Formula & Symmetry & System & Theory & Result \\
\hline
monoclinic barium calcium tin telluride (Ba$_{2}$CaSnTe$_{4}$) & #10 & interstitial H & r²SCAN, against HSE06's band edges & depth of the donor charge transition level from the CBM 1.27 eV; E$_{A}$ − E$_{V}$ 0.85 eV; energy separation between the deepest defect level and the nearest band edge 0.85 eV; formation energy of H_i⁺ at the VBM 0.85 eV \\
trigonal Mn-Ni-Pt compound MnNi$_{2}$Pt$_{3}$ & #164 & - & r2SCAN & formation energy -0.3 eV/atom \\
tetragonal VO$_{2}$Cl(110) surface & #85 & - & r²SCAN+rVV10 & surface energy γ 0.2 J/m2 \\
monoclinic V$_{4}$Mg$_{2}$B$_{10}$F & #12 & - & r2SCAN & magnetic moment 0.0 μ_B/atom \\
monoclinic In$_{2}$Cu$_{2}$Tl$_{3}$LiNa$_{2}$S$_{10}$ & #5 & - & r2SCAN & magnetic moment 0.0 μ_B/atom \\
Y4Mg4ON2Se5BrF & P-1 & (122) surface & r²SCAN+rVV10 & surface energy γ 0.8 J/m2 \\
FePd2 & I4/mmm & - & r2SCAN & mean atomic volume 14 Å³ per atom \\
monoclinic cobalt manganese gold oxide (Co$_{5}$MnAu$_{6}$O$_{12}$) & #12 & - & HSE06 & D$_{calc}$ 10.71 g/cm3; energy relative to competing phases 36 meV/atom \\